| Formula | Case | Functional | Remark | Result |
|---|---|---|---|---|
| gaseous MoSF3⁻ | triplet, anion of: trifluorosulfidomolybdenum | ωB97X-D3(BJ) | - | zero-point vibrational energy 0.184 eV; minimum harmonic frequency ω_min 74 cm^-1; largest harmonic wavenumber 608 cm^-1 |
| solid Sn(C5H11)2Cl2 (C5H11 has SMILES [CH2-]CCCC) | molecular crystal, space group P212121, 4 formula units per primitive cell, an ordered model of a disordered crystal | rev-vdW-DF2 | this method missed its lab check on differences between like compounds; this functional's sublimation energies depend on the pseudopotentials | sublimation energy excluding zero-point and thermal contributions 127.5 kJ/mol; Δ_subH at 298 K (approximated by static Δ_subE − 2RT) 122.6 kJ/mol; cohesive energy of the crystal relative to unrelaxed molecules 165.3 kJ/mol; molecular relaxation energy (gas-phase minimum minus isolated molecule at its crystal geometry) -37.8 kJ/mol |